DFT results

compound & symmetry & system & theory & result \\
\hline
Ir₃Sn₄ & R-3m, No. 166 & - & r²SCAN & density of states N(E) averaged over approximately EF ± 0.2 eV 0.385 states/eV per atom \\
cubic La₂O₃ & - & lead on the lanthanum site (Pb_La) (site 1 of 2), substituted fraction x = 1/16 & GGA-PBEsol & net spin magnetisation per cell 1 μ_B; max. atomic spin moment ms 0.177 μ_B \\